We ran LAK on NiAl2 [P-62m] and found that its average volume per atom is 13.3 Å³/atom.
When TaPtTl [#216] is calculated with r2SCAN, the calculated direct band gap is 1.249 eV.
When Ba2Ga4Te5Se3 [#6] is calculated with BEEF-vdW, the effective mass of electrons is 0.32 mₑ.
When VPtS3Te [#156] is calculated with HISS, the max. atomic spin moment ms is 1.744 μB.
When LiNbOsPb [#216] is calculated with LDA, the average volume per atom is 16.1 Å³/atom.
When Mg3Hg4S5Se2 [#160] is calculated with PET-OMAD-S (machine-learned potential), the lowest optical phonon frequency at Γ (imaginary shown as negative) is 14.50 1/cm, the Tr(κL)/3 at 300 K is 1.412 W m-1 K-1, the lattice thermal conductivity κ⊥ (normal to c) at 300 K is 1.815 W m-1 K-1, the lattice contribution to the c-axis thermal conductivity at 300 K is 0.606 W m-1 K-1 and the directionally averaged lattice thermal conductivity at 300 K without isotope scattering is 1.432 W m-1 K-1.
We ran r2SCAN on Ga2S2Te [#109] (+1.5% (110) biaxial strain, out-of-plane dimension fixed) and found that its static k value is 8.3.
We ran PBEsol on La2Mn2O3Te2 [#139] ((100) biaxial strain, ε = -0.8%) and found that its strain energy is 0.924 meV/atom and its mean in-plane stress σ∥ (positive = tensile) is -1.030 GPa.
When Co4Si [#87] (uniaxial [001] strain of -1.5%, laterally clamped) is calculated with HSE06, the calculated band-gap energy is 0.00 eV.
When Cu2SnGeP4 [#82] is calculated with vdW-DF3-opt1, the density of states within about 0.2 eV of the Fermi energy is 0.485 states/eV per atom.
When Mg5S4Te [#160] is calculated with PBEsol+D3(BJ), the formation energy is -1.33 eV per atom.
We ran HISS on CaScTaCu2 [#119] (remark: doubtful: it relaxed to a cell whose proportions differ from the given one's by over 8%) and found that its density of states within about 0.2 eV of the Fermi energy is 1.009 states/eV per atom.
When GaAl2PSb2 [#156] ((0001) biaxial strain, ε = +2.4%) is calculated with B3LYP, the calculated band-gap energy is 0.00 eV.
When VZn3 [#225] is calculated with PBEsol+SOC, the calculated band-gap energy is 0.00 eV.
We ran PET-MAD-S 1.6 (machine-learned potential) on Al4P3Bi [#160] and found that its GH is 36.57 GPa, its Young's modulus (Voigt–Reuss–Hill average) is 93.28 GPa, its elastic constant C11 is 121.2 GPa, its elastic constant C12 is 46.35 GPa, its elastic constant C13 is 36.64 GPa and its elastic constant C33 is 141.7 GPa.
We ran mBJ on Ba2ZrSnN4 [#82] and found that its harmonic average of the effective mass of holes over crystal directions is 1.104 mₑ.
When KLiO [#139] is calculated with HSE06, the formation energy is -1.36 eV per atom.
When Ga2AsSb [#156] (8 GPa) is calculated with r2SCAN, the lattice constant a is 4.017 angstrom, the lattice parameter c is 13.29 angstrom, the crystallographic density Dx is 6.010 g/cm³, the average nearest-neighbour interatomic distance is 2.442 angstrom, the minimum first-shell distance around Sb is 2.512 angstrom and the maximum distance from Sb to its first-shell neighbors is 2.567 angstrom.
When Hf2CoSn3 [Cmmm] is calculated with SevenNet-0 (machine-learned potential) (remark: without LO-TO splitting), the top zone-centre optical mode is 203 1/cm.
When InGa3PSb2As [#25] (uniaxial [001] strain of -3%, laterally clamped) is calculated with SevenNet-l3i5 (machine-learned potential), the lowest optical phonon frequency at Γ (imaginary shown as negative) is 56.87 1/cm.
When CuGaW2O6 [#146] ((0001) biaxial strain, ε = -0.8%) is calculated with MS0, the calculated band-gap energy is 0.00 eV.
When BeCdSe2 [Pmc21] is calculated with HSE06, the effective mass of electrons is 0.17 mₑ.
We ran PBEsol on CdInGaTe2S2 [#1] (remark: without LO-TO splitting) and found that its top zone-centre optical mode is 320 1/cm.
We ran PET-OMat-S (machine-learned potential) on InAl3Sb4 [#156] ((11-20) biaxial strain, ε = +3%) (remark: without LO-TO splitting) and found that its top zone-centre optical mode is 290 1/cm.